Computed values

Formula  Case  Method  Remark  Lowest segregation energy, referenced to a substitutional site in bulk Al₃Sc (negative values favour segregation) [eV]
Cu_Al substitutional defect at the Σ3 (112)[1-10] symmetric tilt GB in Al₃Sc (L1_2)  A = 1.64 nm² per solute  RPBE  not checked against measurements  0.02